DFT results

PBEsol ΔSCF on r2SCAN+rVV10 geometries run on hydroxylated monoclinic HfO2 (-111) facet with 2.3 terminal OH and 2.3 μ-OH groups per nm², N atom (in C10H24N3W; bonded to C and W) of the adsorbed product of the step O-H* + W(NtBu)2(NMe2)2 → O-W(NtBu)2(NMe2)* + HNMe2, coverage 0.76 per nm² (remark: not checked against measurements; the product may have lower forms) finished: core-level N 1s binding-energy shift (relative to N bonded to C and W in gaseous W(NtBu)2(NMe2)2) = 0.23 eV
PBEsol ΔSCF on r2SCAN+rVV10 geometries run on (101)-oriented α-cristobalite SiO2 with a single-silanol surface concentration of 4.9 × 10¹⁴ cm⁻², N atom (in C5H15N2O3Sn; bonded to 2 C and Sn; accepting an H bond from O; one of 2 alike) of the adsorbed product of the step O-SnMe(NMe2)2* + O3 → O-Sn(NMe2)2(OOOMe)* (earlier: SnMe(NMe2)3 binds at O-H and loses NMe2 as HNMe2), coverage 0.61 per nm² (remark: not checked against measurements; the product may have lower forms) finished: core-level N 1s binding-energy shift (relative to N bonded to 2 C and Sn in gaseous SnMe(NMe2)3) = 1.30 eV